## Pd5V (Cmmm, #65), -2.4% biaxial strain in the (100) plane
MEAM (force field) results
strain energy per atom: 10.60 meV per atom
direction-averaged in-plane stress σ_ip (positive for tension): -5.112 GPa